Calculated properties

Compound & Space group & System & Theory & Work function Φ [eV] \\
\hline
YMnAl & Imma & (013) surface & DFT (r2SCAN) & 3.68 \\